Computed values

## PdAs2 (No. 205), (100) surface
r2SCAN results
remark: on (100), nearest to As
kinetic barrier to dissociation of surface-bound O2 with the r2SCAN meta-GGA: 0.06 eV
O2 dissociated-state energy with the fragments next to each other (r2SCAN meta-GGA): -2.22 eV